hexagonal Ti₃PtC₂ in P6₃/mmc, (101̄0) facet
functional: DFT (r2SCAN)
E_surf: 2.03 J m-2

BaTaO3 in Pm-3m, (100) surface
functional: r²SCAN+rVV10
E_surf: 1.52 J m-2

Th2Ag in I4/mcm
functional: r²SCAN+rVV10
E_f: -0.05 eV/atom

orthorhombic TaTe₅ in Cmcm, (021) facet
functional: vdW-DF-cx
E_vac − E_F: 4.50 eV

Sr4Cu2O7 in P21/c
functional: DFT (r2SCAN)
optical dielectric constant: 6.64
lowest optical phonon frequency ω_opt(Γ): 94 1/cm
highest Γ-point phonon frequency including LO–TO splitting: 700 1/cm

trigonal YAgTe₂ in P3m1
functional: r²SCAN+rVV10
mean atomic volume: 31.3 Å³/atom

hexagonal HgCd₃ in P6₃/mmc
functional: DFT (r2SCAN)
E_f: 0.01 eV/atom
measured: HgCd3 (phase not stated): formation enthalpy -6.52 kJ/mol

tetragonal FeVSbO₆ in P4₂nm
functional: r²SCAN+U+rVV10
maximum on-site magnetic moment: 4.00 Bohr magnetons
volume magnetization μ_0M: 0.00 T
E(lowest non-FM order) − E(FM): -27 meV per magnetic atom

monoclinic Co₃Ir₅ in C2/c, (221) facet
functional: DFT (r2SCAN)
E_surf: 2.46 J m-2

NiAs-type CrSb, (202̄1) facet
functional: DFT (r2SCAN)
E_vac − E_F: 4.50 eV

K2ReF8 in Pnma
functional: r²SCAN+rVV10
E_f: -2.77 eV/atom

tetragonal Hf₃Ge₂ in P4/mbm
functional: DFT (r2SCAN)
mean atomic volume: 18.7 Å³/atom